low-density amorphous InGaZnO4 (5.24 g/cm³), O atom (neighbours Ga at 1.87 Å (which has 4 O), Zn at 1.97 Å (3 O), In at 2.17 Å (5 O), Zn at 2.34 Å (3 O); 2.69 Å from the defect) at interstitial H (charge -1; as H on metal; nearest metals Zn at 1.6 Å, Zn at 1.8 Å, Zn at 3.3 Å, Ga at 3.4 Å and Ga at 3.7 Å) by DFT-r2SCAN (remark: such values missed their lab check; a learned potential made the glass; usually not the lowest form at this charge; the sign means little, as η is near 1) -> ¹⁷O C_Q 2.44 MHz, electric-field-gradient (EFG) asymmetry η 0.93